First-principles data

At the HSE06 (on a learned potential's structures, which DFT didn't relax again where its forces were small, with any size correction from that potential's own relaxations, and in HSE06's lattice) level, WMnAcKO6 in Pc, no. 7 (ion: O, by: vacancy, directions: 1) (remark: here with no correction for the supercell's size) shows an activation energy for oxygen migration by the vacancy mechanism along the most favourable path, calculated with HSE06 of 1.18 eV.
According to a search for hops corrected in HSE06 (with a learned potential, which alone relaxed some or all structures), ilmenite-type TiZnO3 (ion: O, by: vacancy, directions: 1) (remark: here with no correction for the supercell's size) has an activation energy for oxygen migration by the vacancy mechanism along the most favourable path, calculated with HSE06 of 0.75 eV.